Simulation summary

| crystal | space group | functional | reflectance (450 nm) [%] | reflectance (550 nm) [%] | reflectance (633 nm) [%] | reflectance (650 nm) [%] |
|---|---|---|---|---|---|---|
| IrGa | #12 | r2SCAN | 44 | 50 | 55 | 55 |